Task: estimate the DFT (r2SCAN) result for Fe6 Mn1 Ni2 Pt1 (#99).
Answer: density of states within about 0.4 eV of the Fermi energy 0.742 states/eV per atom, DOS spin polarization near E_F -60.02 % and maximum spin magnetic moment on a single atom 3.570 μ_B

Task: estimate the DFT-PBEsol result for Co substituting for Fe in ScFeSi (P4/nmm) (1 in 8).
Answer: density of states within about 0.4 eV of the Fermi energy 0.837 states/eV per atom

Q: What does DFT (r2SCAN) give for Al6 Au3 Co1 (#156)?
A: The density of states within about 0.4 eV of the Fermi energy is 0.222 states/eV per atom.

Q: What does hybrid DFT (HSE06) give for a substitutional La impurity at the Ca site in Ca2 Ir3 Ru1 Si4 (#115) (site fraction 1/8)?
A: The density of states within about 0.4 eV of the Fermi energy is 0.324 states/eV per atom.